Simulation summary

When Cs4Ca3F10 [I4/mmm] is calculated with DFT-r2SCAN, the density-of-states mass of conduction electrons is 0.63 m_0, the Nc at 300 K is 1.3e+19 cm^-3, the splitting between the lowest and second-lowest conduction bands is 0.35 eV, the hole effective mass is 4.4 m_0, the density-of-states mass md* for holes is 9.3 m_0 and the VB effective density of states at 300 K is 7.1e+20 cm^-3.
When SrAu8Bi3 [P3m1, #156] is calculated with DFT-r2SCAN, the interband contribution to ε2 at 3 eV is 14 and the interband contribution to ε2 at 5 eV is 6.1.
When La3Ni3In8 [C2/m, #12] is calculated with DFT-r2SCAN, the ħω_p (intraband, unscreened) is 2.72 eV, the minimum unscreened ħω_p over polarizations is 2.12 eV, the lowest volume plasmon energy Ep is 12.11 eV, the −ε′/ε″ (633 nm) is 0.07, the solar absorptance αs (opaque) is 41 % and the daylight transmission at 10 nm thickness is 21 %.
When Na2La2PaSe6 [C2/m] is calculated with r²SCAN+rVV10, the shortest Pa–Se bond length is 2.85 angstrom, the shortest La–Se bond length is 3.00 angstrom and the shortest Na–Se bond length is 3.02 angstrom.
We ran DFT-HSE06 on BiPd2F11 [I4/mcm, #140] and found that its calculated direct gap Eg^dir is 2.92 eV, its calculated E_gap with SO coupling is 2.70 eV and its calculated direct band gap with SOC is 2.84 eV.
When Ag2PdSn [F-43m, #216] is calculated with DFT-r2SCAN, the reflectivity (450 nm) is 45 %, the reflectivity (550 nm) is 21 %, the reflectivity (633 nm) is 78 % and the reflectivity (650 nm) is 82 %.
We ran DFT-r2SCAN on cubic Laves phase PuAl2 and found that its modulus of the Pu atomic spin moment with SO coupling is 4.98 μ_B and its spin contribution to the total magnetic moment with SOC is 5.50 μB per formula unit.
When CaMgAu4 [C2/m, #12] is calculated with DFT-r2SCAN, the interband contribution to ε2 at 0.5 eV is 42, the interband contribution to ε2 at 0.75 eV is 32, the interband contribution to ε2 at 1 eV is 24, the interband contribution to ε2 at 1.25 eV is 18, the interband contribution to ε2 at 1.5 eV is 17 and the interband contribution to ε2 at 2 eV is 18.